Cd5ZnSe2Te4 (P3m1), neutral Cd-on-Zn antisite, 48-atom cell, from the pure elements by PET-MAD-S 1.6 (machine-learned potential) → defect formation energy -0.03 eV
As₂In₆N₃P (Cm), neutral antisite In on the As sublattice (In(As)) (site 2 of 2), 36-atom supercell, elemental reference states by r2SCAN+D3(BJ)-ATM → defect formation energy 2.07 eV
Al₄CuRh₅ (P4/mmm), neutral antisite Rh on the Al sublattice (Rh(Al)) (8-fold site), 40-atom supercell, elemental reference states by MACE-MPA-0 (machine-learned potential) → defect formation energy 3.34 eV
Cd₂Mg₂Se₃Te (Cm), neutral Cd interstitial (Cdᵢ), 32-atom supercell, elemental reference states by r2SCAN → defect formation energy 2.43 eV
Fe₂Ni₃Pt₄ (C2/m), neutral antisite Fe on the Ni sublattice (Fe(Ni)) (next to 4 Fe and 8 Pt), 36-atom supercell, elemental reference states by PBEsol → defect formation energy -0.01 eV
HgPb₅Te₆ (C2/m), neutral vacancy on the Te sublattice (V(Te)) (site 1 of 2), 36-atom supercell, elemental reference states by optB86b-vdW (remark: doubtful: it includes the strain energy of another functional's geometry) → defect formation energy 0.75 eV
Hf₂Se₄TaTe₂ (P3m1), neutral vacancy on the Se sublattice (V(Se)) (site 3 of 4), 36-atom supercell, elemental reference states by HSE06+D3(BJ) (remark: doubtful: it includes the strain energy of another functional's geometry) → defect formation energy 4.44 eV
GaLa₅Pd₂ (Fmmm), neutral Pd interstitial (Pdᵢ), 32-atom supercell, elemental reference states by r2SCAN → defect formation energy -0.92 eV
cesium tribromocuprate(II) (I4/mmm), neutral vacancy on the Br sublattice (V(Br)) (site 1 of 2), 30-atom supercell, elemental reference states by MACE-MPA-0+D3(BJ) (machine-learned potential) → defect formation energy 1.44 eV
SbSe₃Te₄Y₈ (R-3m), neutral C interstitial (Cᵢ), 32-atom supercell, elemental reference states by PBEsol → defect formation energy 2.22 eV
Ti3SiO8 (Pm), neutral O vacancy (site 4 of 8), 24-atom cell, from the pure elements by r2SCAN → defect formation energy 4.64 eV
SSiY₂ (I4₁/amd), neutral vacancy on the Y sublattice (V(Y)), 32-atom supercell, elemental reference states by PET-OMAD-S (machine-learned potential) → defect formation energy 4.96 eV